DFT results

Q: What does HSE give for Zn8CrTa7O28 (P1)?
A: The calculated E$_{gap}$ is 2.77 eV.

Task: estimate the r2SCANh result for Rb$_2$NiO$_2$ (rubidium nickel oxide) (I4/mmm, no. 139).
Answer: calculated E$_{gap}$ 3.40 eV